Computed values

Calculations on MgH2Se2O8 in P21/c with r²SCAN yield an energy above hull of 9 meV/atom, a cohesive energy of 3.77 eV/atom and a density of 3.24 g/cm³.
With r²SCAN, we obtain for CeTl2Sn in P4/mmm a mean Bader charge (Ce) of 1.34 e, a mean Bader charge (Tl) of -0.38 e and a mean Bader charge (Sn) of -0.57 e.
With r²SCAN, we obtain for K3Zn4F12 in Im-3m an absorption of a small sphere in water (400 to 700 nm) of 1.4 μm²/μm³ and an absorption of a small sphere in water (700 to 1350 nm) of 8.3 μm²/μm³.
With r²SCAN, we obtain for Ag8 Cu1 in #162 a reflectance (450 nm) of 77 %, a reflectance (550 nm) of 91 %, a reflectance (633 nm) of 97 % and a reflectance (650 nm) of 97 %.
With r²SCAN, we obtain for Ag3 Hf2 in #129 a mean Bader basin volume (Hf) of 16.6 Å³ and a mean Bader basin volume (Ag) of 20.1 Å³.
Calculations on CaSiO3 (calcium metasilicate) in #15 with r²SCAN yield a field gradient Vzz (Si) of -4.82 ×10²¹ V/m² and a field gradient's asymmetry (Si) of 0.48.
With r2SCAN+U, we obtain for F2 Fe2 O12 P3 Sr2 in #2 an energy above hull of 35 meV/atom and a density of 3.75 g/cm³.
With r2SCAN+U, we obtain for Fr1 Gd1 Mo2 O8 in #13 a field gradient Vzz (Mo) of -7.49 ×10²¹ V/m², a field gradient's asymmetry (Mo) of 0.42, a quadrupole coupling size (Mo) of 3.99 MHz and a highest NQR line (Mo) of 1.16 MHz.
Calculations on In3 Ni5 in #65 with r²SCAN yield an elastic constant (C11) of 170 GPa, an elastic constant (C12) of 137 GPa, an elastic constant (C13) of 141 GPa, an elastic constant (C22) of 208 GPa, an elastic constant (C23) of 101 GPa and an elastic constant (C33) of 212 GPa.
Calculations on Co1 O5 Sr2 Tl1 in #36 with r2SCAN+U yield a field gradient Vzz (Tl) of 11.3 ×10²¹ V/m², a field gradient's asymmetry (Tl) of 0.55, a field gradient Vzz (Co) of 13.7 ×10²¹ V/m², a field gradient's asymmetry (Co) of 0.76, a quadrupole coupling size (Co) of 139 MHz and a highest NQR line (Co) of 28.0 MHz.
With r2SCAN shifted to the HSE06 gap, we obtain for WO3 (tungstic oxide) in #62 a calculated onset above band gap of 0.38 eV, an onset of direct absorption at 10 per μm of 2.95 eV, a direct absorption at 589 nm of 0.00 per μm and an efficiency of an ideal solar cell 0.5 μm thick by direct absorption of 11.6 %.
With r2SCAN + spin-orbit coupling, we obtain for Cu1 Rh3 V2 in #65 an orbital moments (spins along c, V) of -0.004 μB and an orbital moments (spins along b, V) of -0.004 μB.
Calculations on Ba3 Hf2 Se7 in #139 with r2SCAN+rVV10 shifted to the HSE06 gap yield a refractive index at 589 nm (across c) of 3.35 and a refractive index at 589 nm (along c) of 3.42.
Calculations on Ge4 Ni1 Pd2 in #166 with r²SCAN yield a field gradient Vzz (Ni) of -1.56 ×10²¹ V/m², a field gradient's asymmetry (Ni) of 0.00, a quadrupole coupling size (Ni) of 6.11 MHz, a highest NQR line (Ni) of 3.06 MHz, a field gradient Vzz (Pd) of -4.11 ×10²¹ V/m² and a field gradient's asymmetry (Pd) of 0.00.
Calculations on Au1 O9 V3 in #15 with r²SCAN yield a calculated least direct gap with spin-orbit coupling of 1.72 eV.
Calculations on SrMgPt2Zn in I-4m2 with r²SCAN yield a colour CIELAB (L*) of 78, a colour CIELAB (a*) of -2, a colour CIELAB (b*) of 1 and a colour CIELAB (C*) of 3.